First-principles data

Calculations on gaseous C2F5⁺ (singlet, cation of: pentafluoroethyl radical) with ωB97X-D3(BJ) yield a shortest bond distance r(C–F) of 1.236 Å, a r_max(C–F) of 1.315 Å and a C–C distance of 1.594 Å.
Calculations on a shorted capacitor of wurtzite Ga0.67Sc0.33N (0001) between Mo-ended MoN(0001) electrodes (8 cation planes thick, ordered alloy with zigzag chains of the rarer cation, NiAs-type MoN strained to fit the film, single domain) with PBEsol with a finer k-mesh on r2SCAN+rVV10 geometries (remark: the same calculation in HSE06 missed its lab check; an interface reacted) yield a Schottky barrier for electrons ΦBn (P away from the contact) of 0.92 eV, an electron Schottky barrier height with polarization pointing toward the interface of 0.91 eV, a depth of the valence-band maximum below the electrode Fermi level (P away from the interface) of 2.09 eV and a φBp at the interface where P points from the film into the electrode of 2.10 eV.
Calculations on ion-pair production in the gas phase (e + Si2HCl5 → Si(SiCl3)Cl2⁺ + H⁻ + e) (parent molecule: pentachlorodisilane) with r2SCAN-D4//ωB97X-D3(BJ) (remark: not checked against measurements) yield an Eth (thermochemical, 0 K) of 10.49 eV.
Calculations on the lithium–yttrium neutral-atom pair in isolation (lowest electronic state found, relative to the separate atoms) with scalar-relativistic PBE0 (remark: not checked against measurements) yield an interaction energy at a separation of 2.4 Å of -0.207 eV.
Calculations on AlCl3 adsorbed on graphite(0001) (coverage 0.77 per nm², intact) with RPA@PBEsol//r2SCAN+rVV10 (remark: not checked against measurements; counts from the monomer, though the vapour can be largely dimers) yield a binding energy to the surface (negative if bound) of -0.46 eV.
With ωB97M-V//ωB97X-D3(BJ), we obtain for the gas-phase dissociation RhCp(CO)(PMe3)⁺ → RhCp(PMe3)⁺ + CO (remark: not checked against measurements) a fragmentation energy at 0 K of 1.72 eV.
With RPBE, we obtain for off-center Cl_Si in HfSi in Pnma (remark: not checked against measurements) an E_f − E_f,min for Cl sites, Hf-rich limit bounded by zero native defect formation energy of 0.00 eV, an E_f − E_f,min for Cl sites, Si-rich limit bounded by zero native defect formation energy of 1.46 eV and a ΔEf relative to the most stable Cl site (midpoint chemical potentials) of 0.00 eV.
With transition-state theory on RPBE//r2SCAN+rVV10, we obtain for the reaction N-H* + N-SiH2Cl* → (N)2SiH2* + HCl (later ligand exchange; following N-H* + SiH2Cl2 → N-SiH2Cl* + HCl; the grafted Si is bonded to one NH of the surface) on β-Si3N4(0001) surface with 6.0 NH2/nm² and 6.0 NH/nm² (1.50 nm² cell) (remark: r2SCAN+rVV10 missed its lab check on barriers; may be largely strain; the products lie above the transition state) a log₁₀ of the first-order rate constant for barrier crossing at 100 °C, in s⁻¹ of -10.0, a log₁₀ of the first-order rate constant for barrier crossing at 200 °C, in s⁻¹ of -5.4, a log₁₀ of the first-order rate constant for barrier crossing at 300 °C, in s⁻¹ of -2.4 and a log₁₀ of the first-order rate constant for barrier crossing at 400 °C, in s⁻¹ of -0.3.
With rev-vdW-DF2//r2SCAN+rVV10, we obtain for MoCl5 adsorbed on a full inhibitor layer of CF3COOH (bound by CF3COOH + OH* → C2O2F3* + H2O; 3.4 per nm²) on amorphous SiO2 with 4.1 OH per nm² (1.45 nm² cell) (remark: not checked against measurements; one patch of a glass that a learned potential made; the slab has a lower form) an adsorption energy for molecular (undissociated) adsorption, negative if favourable of -0.48 eV.
Calculations on W in Im-3m (in shear on (112) along [11-1], other stresses relaxed) with r2SCAN (remark: past the first instability in r2SCAN) yield a length of the most stretched W–W bond at 31.5% shear strain of 3.213 Å, a length of the most stretched W–W bond at 35% shear strain of 3.273 Å, a length of the most stretched W–W bond at 38.5% shear strain of 3.338 Å and a length of the most stretched W–W bond at 42% shear strain of 3.407 Å.
With HSE06, we obtain for N-decorated O vacancy near the interface of amorphous HfO2 on amorphous InGa3Zn2O8 (5.8 Å into the amorphous HfO2 from interface 1) (remark: one site in one model; shallow levels aren't counted; includes a wider rearrangement of the stack) a stable charge state q at EF = EV (amorphous InGa3Zn2O8) of 4 e and a defect charge state with the Fermi level at the conduction band edge of amorphous InGa3Zn2O8 of -1 e.
With transition-state theory on rev-vdW-DF2//r2SCAN+rVV10 (no better than guessing on published processes), we obtain for the initial uptake of (1-ethyl-1,4-cyclohexadiene)(ethylbenzene)ruthenium after the inhibitor acetic acid (100 Pa; a layer with a one-molecule gap in each cell wherever it stays) on bare Ru(0001) versus amorphous SiO2 with 4.1 OH per nm² (precursor at 10 Pa) (remark: this method missed its lab check on sticking probabilities; first steps on ideal surfaces, not a film's selectivity; one patch of a glass that a learned potential made; the limits are for a further step that takes 1 s or no time; the reference surface relaxed to a lower form; the slab has a lower form; this approach missed its lab check on selectivity; uptake on Ru(0001) is rough; uptake on SiO2 is rough) a lower limit of the common logarithm of the Ru(0001)-to-SiO2 uptake-rate ratio at 150 °C of -11.6 and an orders of magnitude by which uptake on Ru(0001) is faster than on SiO2 at 150 °C, upper limit of -5.4.
With r2SCAN+rVV10, we obtain for MoOCl4 adsorbed on TiN(111), with a full layer of O in the places of the next N, and H on one O in three (coverage 1.08 per nm², intact) (remark: an idealized termination; a bond of the surface opens) a minimum Cl-Ti distance between adsorbate Cl and surface Ti of 2.39 Å, a minimum O-Ti distance between adsorbate O and surface Ti of 1.91 Å, a shortest H-bond distance r(H···O), surface-donated of 1.61 Å, a maximum change in Mo–Cl bond length upon adsorption of 0.321 Å and a maximum change in Mo–O bond length upon adsorption of 0.214 Å.
With ωB97M-V//r2SCAN+rVV10, we obtain for RuCp2 adsorbed on bare In0.5Ga0.5As(110) (coverage 0.69 per nm², intact) (remark: the same calculation in r2SCAN+rVV10 missed its lab check; the alloy is an ordered stand-in) a binding energy to the surface (negative if bound) of -0.88 eV.
Calculations on the gas-phase reaction AlHF⁻ → AlF + H⁻ with ωB97M-V//ωB97X-D3(BJ) (remark: not checked against measurements) yield a fragmentation energy at 0 K of 1.83 eV.
Calculations on the reaction Si-H* + SiPh(OMe)3 → Si-SiPh(OMe)2* + MeOH (ligand exchange on a hydrogen-ended surface) on Si(100)-(2×1):H, one H per surface dimer atom (1.18 nm² cell) with rev-vdW-DF2//r2SCAN+rVV10 (remark: not checked against measurements) yield an adsorption energy before reaction (negative if bound) of -0.53 eV, an energy change on going from the separated reactants to the separated products of 0.48 eV, a ΔE_rxn from the separated reactants to the adsorbed products, prior to desorption of 0.18 eV and a desorption energy of the gaseous product of 0.30 eV.
Calculations on an In atom (with a share of the trapped electrons; neighbours O at 2.12, 2.17 and 2.63 Å; nearest metal Zn at 2.73 Å; 2.98 Å from the defect) at interstitial H (charge -1; as a hydroxyl; nearest metals In at 2.5 Å, Zn at 2.5 Å, In at 2.8 Å, Ga at 2.9 Å and In at 3.0 Å) in amorphous InGaZnO4 with a low mass density of 4.75 g cm⁻³ with r2SCAN (remark: not checked against measurements; a learned potential made the glass; metals trap two of the electrons, and in HSE06 such forms are almost never as stable as charge +1; without the cell's charged background, about 0.2 eV higher per unit of positive charge; with the core hole its sign may differ) yield an In 1s XPS binding energy shift (initial-state approximation) referenced to the mean of all In sites in the defect-free film of 0.36 eV and an initial-state indium 1s core-electron binding energy minus that of the same atom without the defect of 0.20 eV.
With rev-vdW-DF2//r2SCAN+rVV10, we obtain for the reaction [C4H10O3P]H* + Hf(MeCp)2Me(OMe) → [C4H10O3P]Hf(MeCp)2(OMe)* + CH4 (Hf(MeCp)2Me(OMe) = methoxo(methyl)bis(methylcyclopentadienyl)hafnium) at a full inhibitor layer of butylphosphonic acid (bound by BuPO3H2 → PC4H10O3* + ½ H2; 5.7 per nm²) on pristine Ru(0001) (1.57 nm² cell) (remark: not checked against measurements; from a constrained structure, not a true saddle; its electronic state is in doubt; the reference layer relaxed to a lower form) a ΔETS (vs. separated reactants) of 6.39 eV and a barrier height measured from the adsorbed state of 6.98 eV.
Calculations on the gas-phase dissociative ionization e⁻ + AsH2(SiMe3) → AsH2 + SiMe3⁺ + 2 e⁻ with PBE0-D3(BJ)//ωB97X-D3(BJ) (remark: not checked against measurements) yield an Eth (thermochemical, 0 K) of 9.14 eV.
With LAK on r2SCAN geometries, we obtain for an O atom (neighbours Ga at 1.80 Å (which has 3 O), Ga at 1.87 Å (4 O), Ga at 2.05 Å (5 O); 5.49 Å from the defect) at an O vacancy holding one H (charge 0; as H on metal; the missing O was bonded to 2 Ga and 1 Zn; nearest metals Zn at 1.6 Å, Ga at 1.9 Å, Ga at 2.2 Å, Zn at 3.3 Å and Zn at 3.6 Å) in amorphous ternary oxide containing gallium and zinc in a mole ratio of 2 to 1 (remark: not checked against measurements; a learned potential made the glass; this form is never the stable one in HSE06) an isotropic component of the ¹⁷O hyperfine tensor of -41.1 MHz, a ¹⁷O hyperfine principal value (smallest in magnitude) of -28.8 MHz, a ¹⁷O hyperfine tensor eigenvalue of second-largest magnitude of -28.9 MHz and a largest-magnitude principal value of the ¹⁷O hyperfine tensor of -65.5 MHz.
With RPBE//rev-vdW-DF2, we obtain for NH2* dissociation to NH* + H* at the (110) surface of molybdenum a forward barrier Ea,fwd, referenced to the adsorbed reactant of 0.62 eV.
Calculations on an N vacancy near the interface of a SiO2 layer on top of Si3N4 (0.7 Å into the amorphous Si3N4 from interface 1, at a site bonded to 3 Si) with TASK (remark: one site in one model; a metastable level in HSE06; the same calculation in HSE06 missed its lab check) yield a 0/-1 CTL referenced to the VBM of amorphous Si3N4 of 2.53 eV.
With rev-vdW-DF2, we obtain for CH2CH adsorbed on Si-terminated TaSi2(10-12) a nearest surface Si distance from adsorbate C of 1.83 Å, a nearest surface Ta distance from adsorbate C of 2.28 Å, a maximum C–H bond distance in the adsorbate of 1.11 Å and a d(C–C) in the adsorbate of 1.48 Å.
Calculations on CH3CNCH2* dissociation to CH2CNCH2* + H* on the NiSi(111) surface exposing both Ni and Si with harmonic transition-state theory on r2SCAN+rVV10//rev-vdW-DF2 (remark: the same calculation in rev-vdW-DF2 missed its lab check on barriers) yield a log10 of the rate constant of the forward reaction in s⁻¹ at 200 °C of 3.7, a log10 of the rate constant of the forward reaction in s⁻¹ at 300 °C of 5.2 and a log10 of the rate constant of the forward reaction in s⁻¹ at 400 °C of 6.3.